First-principles data

compound & space group & case & theory & remark & result \\
\hline
MgCd3S3Te & Cm & Bi substituting for Te (next to 3 Cd and 1 Mg), 1 in 4 & DFT-PBEsol & - & calculated energy gap between occupied and unoccupied states 0.000 eV \\
GaInTe(11$\bar{2}$0) & P3m1, #156 & 10.4 Å film & hybrid DFT (HSE06) & - & WF 3.90 eV \\
Ir$_2$Pt(0001) & P$\bar{3}$m1, #164 & 20.0 Å film & HISS & - & WF 5.54 eV \\
Zr3Co4Ge4 & C2/m & - & DFT-PBEsol & doubtful: it relaxed to a cell whose proportions differ from the given one's by over 8% & mean density of states in a window of roughly ±0.4 eV centred on E$_F$ 0.743 states/eV per atom \\
GeMoSi$_3$W & P4mm, #99 & substitutional Sn impurity at the Si site (next to 4 Ge, 1 Mo, 1 Si and 4 W), 1 in 12 & PET-MAD-S 1.6 (machine-learned potential) & - & substitution energy 1.93 eV \\
Ca$_6$S$_5$(010) & C2/m, #12 & 17.9 Å film & DFT (r2SCAN) & - & E$_{surf}$ 0.99 J m⁻² \\
Hf$_2$O$_8$SiTi & I$\bar{4}$m2, #119 & substitutional Al impurity at the Si site, 1 in 4 & DFT-PBEsol & - & substitution energy 2.79 eV \\
Fe2Ge3 & P-4c2 & neutral C interstitial, 40-atom cell & DFT (r2SCAN) & doubtful & M$_{tot}$ per cell 2 Bohr magnetons; maximum atom-resolved spin moment 1.418 Bohr magnetons \\
CdS$_5$SeZn$_5$ & R3, #146 & - & hybrid DFT (HSE06) & - & calculated max. energy gap near E$_F$ 2.919 eV; calculated energy gap between occupied and unoccupied states 2.919 eV \\
BaO$_8$P$_2$Si & C2/m, #12 & substitutional As impurity at the P site, 1 in 8 & hybrid DFT (HSE06) & - & cell length a 7.972 Å; cell length b 4.994 Å; cell parameter along the c axis 7.685 Å; average nearest-neighbor distance at the 4-coordinate dopant site 1.670 Å; relative change in mean atomic volume 0.857 % \\
Hf$_2$S$_3$Se & Pm, #6 & two-dimensional crystal, 2 layers & rVV10 & - & cleavage energy E$_{cl}$ 0.39 J m⁻² \\
BaPd2Ga & P63/mmc & (10-10) surface, 7.6 Å film & hybrid DFT (HSE06) & doubtful & mean density of states in a window of roughly ±0.2 eV centred on E$_F$ 0.524 states/eV per atom \\
Ag4TeO5 & I4/m & - & SevenNet-0 (machine-learned potential) & - & min. optical phonon freq. at Γ (imag. as negative) 57.76 cm⁻¹ \\
Al$_2$C & P$\bar{3}$m1, #164 & substitutional Cd impurity at the Al site, 1 in 18 & DFT-PBEsol & - & mean density of states in a window of roughly ±0.4 eV centred on E$_F$ 0.188 states/eV per atom \\
TaRuCoAl & F-43m & Zn substituting for Al, 1 in 8 & SevenNet-l3i5 (machine-learned potential) & - & substitution energy 1.23 eV \\
In2Ga5P6As & P1 & neutral Ga vacancy (site 1 of 5), 42-atom cell, from the pure elements & PBEsol+D3(BJ) & doubtful: it includes the strain energy of another functional's geometry & E$_{form}$ 4.26 eV \\
Cu$_5$NiPt$_4$ & - & slab cut parallel to the (100) plane, about 13 Å thick (on the ordered crystal's own axes) & DFT-PBEsol & - & cell length a 3.767 Å; cell length b 5.229 Å; average nearest-neighbor distance ⟨d$_{NN}$⟩ 2.533 Å; height difference Δz between the highest and lowest atoms 11.47 Å \\
B$_5$In$_2$N$_7$ & Cm, #8 & substitutional Cd impurity at the In site (site 2 of 2), 16.7% Cd & hybrid DFT (HSE06) & doubtful & M$_{tot}$ per cell 0.000 Bohr magnetons; maximum atom-resolved spin moment 0.148 Bohr magnetons \\
Co$_3$Ge$_2$Si$_2$ & Cm, #8 & - & RPA@r²SCAN & - & formation enthalpy -0.09 eV/atom \\
HfO$_5$Y$_2$(001) & Cmcm, #63 & 5.4 Å film & HSE06@PBE & - & electron affinity (EA) 1.26 eV \\
LaScIn & P4/nmm & (100) surface, 9.4 Å film & DFT (r2SCAN) & - & average nearest-neighbor distance ⟨d$_{NN}$⟩ 3.026 Å; film thickness measured between the outermost atomic centers 7.117 Å; separation of the closest pair of atoms 2.873 Å \\
Co$_3$Si$_2$(0001) & P$\bar{3}$m1, #164 & 9.3 Å film & DFT (r2SCAN) & doubtful: it includes the strain energy of another functional's geometry & E$_{surf}$ 2.15 J m⁻² \\
Ba$_4$SeTe$_3$ & Cmmm, #65 & neutral Te monovacancy (site 2 of 2), 32-atom cell, from the pure elements & r²SCAN+D3(BJ) & doubtful & E$_{form}$ 4.58 eV \\
VOs & Pm-3m & - & DFT (r2SCAN) & - & mean density of states in a window of roughly ±0.4 eV centred on E$_F$ 1.160 states/eV per atom \\